{"compound": "Si3N4 (trisilicon tetranitride)", "space_group": "No. 176", "system": "β-Si3N4 type, pure shear stress on the (10-10) plane in the [-12-10] direction", "method": "r²SCAN", "d(Si–N) of the most stretched bond at shear strain γ = 17.5% [Å]": 1.769, "d(Si–N) of the most stretched bond at shear strain γ = 21% [Å]": 1.784, "d(Si–N) of the most stretched bond at shear strain γ = 24.5% [Å]": 1.805, "d(Si–N) of the most stretched bond at shear strain γ = 26.2% [Å]": 1.818, "d(Si–N) of the most stretched bond at shear strain γ = 26.7% [Å]": 1.820}